(100) CrIr surface in Cmmm, No. 65, 11.4 Å film; DFT-r2SCAN (remark: doubtful); surface energy γ: 2.12 J/m2
(100) SrRh2Sn2 surface in I4/mmm, No. 139, 8.8 Å film; OFR2 (remark: doubtful: it includes the strain energy of another functional's geometry); surface energy γ: 1.17 J/m2
(100) Hf3NbCN2 surface in I4mm, No. 107, 9.0 Å film; r2SCAN+SOC (remark: doubtful: it includes the strain energy of another functional's geometry); surface energy γ: 1.72 J/m2
TaNbNi2Al4 in Cm, (010) surface, 9.4 Å film; r2SCAN+rVV10; surface energy γ: 2.16 J/m2
(001) AuCu2 surface in I41/amd, No. 141, 17.2 Å film; EAM (force field); surface energy γ: 1.31 J/m2
LaSF in P-6m2, (11-20) surface, 8.2 Å film; DFT-PBEsol; surface energy γ: 0.84 J/m2
(110) AuCu surface in Pm-3m, No. 221, 6.5 Å film; DFT-r2SCAN; surface energy γ: 1.16 J/m2
Au3SnSb2 in I4/mmm, (100) surface, 6.0 Å film; DFT-HSE06 (remark: doubtful: it includes the strain energy of another functional's geometry); surface energy γ: 0.56 J/m2
(100) Ta3Mo5 surface in I4mm, No. 107, 11.2 Å film; EAM (force field); surface energy γ: 2.14 J/m2
(11-20) Ir2InO6 surface in P-31m, No. 162, 7.7 Å film; SevenNet-l3i5 (machine-learned potential) (remark: doubtful: the cells may differ in a second way, such as a distortion that only some of them made, so their differences needn't come from the stated change); surface energy γ: 1.20 J/m2
(11-20) CsCaSbBr6 surface in P312, No. 149, 11.0 Å film; optB88-vdW (remark: doubtful: it includes the strain energy of another functional's geometry); surface energy γ: 0.27 J/m2
NiAgCu5 in R3m, (11-20) surface, 6.5 Å film; MACE-MPA-0 (machine-learned potential); surface energy γ: 1.29 J/m2
marrite (AgPbAsS3), (001) facet, 7.3 Å film; DFT-HSE06; surface energy γ: 0.21 J/m2
RuRh2Co2Al5 in Cm, (010) surface, 6.2 Å film; DFT-PBEsol; surface energy γ: 2.43 J/m2
(010) LiCrGe2O6 surface in C2/c, No. 15, 8.5 Å film; PET-OMat-S (machine-learned potential); surface energy γ: 1.53 J/m2
(110) Na3BrI2 surface in I4/mmm, No. 139, 9.4 Å film; DFT-PBEsol; surface energy γ: 0.11 J/m2
(100) La3GeN surface in P4/mbm, No. 127, 10.5 Å film; r2SCAN+rVV10+SOC; surface energy γ: 0.90 J/m2
Y6PtZn5 in Cmmm, (010) surface, 22.3 Å film; HSE12s (remark: doubtful: it includes the strain energy of another functional's geometry); surface energy γ: 1.17 J/m2
(110) xenotime-type HoAsO4 surface, 5.0 Å film; DFT-PBEsol; surface energy γ: 0.71 J/m2
(100) CaPd2GaGe surface in P4/nmm, No. 129, 6.2 Å film; DFT-HSE06 (remark: doubtful: it includes the strain energy of another functional's geometry); surface energy γ: 1.01 J/m2
(11-20) LiBa2AgP2 surface in P-6m2, No. 187, 4.4 Å film; rev-vdW-DF2 (remark: doubtful: it includes the strain energy of another functional's geometry); surface energy γ: 0.71 J/m2
(11-20) NiAl surface in P3m1, No. 156, 8.2 Å film; EAM (force field); surface energy γ: 1.59 J/m2
(11-20) GaAl4N2As3 surface in R3m, No. 160, 5.5 Å film; DFT-HSE06 (remark: doubtful: it includes the strain energy of another functional's geometry); surface energy γ: 0.49 J/m2
(001) Ir2Ni surface in Pnma, No. 62, 7.9 Å film; HISS (remark: doubtful: it includes the strain energy of another functional's geometry); surface energy γ: 2.74 J/m2